Simulation summary

Calculations on Pnma PtSi(101) on I-42d AgGaS2(110) with r2SCAN+rVV10 yield a shortest nearest-neighbour distance across the interface of 2.21 Å and an interface dipole Δ of 0.06 eV.
With r2SCAN+rVV10, we obtain for C2/m TaSb2(10-1) on R-3m YOF(0001) a shortest nearest-neighbour distance across the interface of 3.02 Å and an interface dipole Δ of -0.03 eV.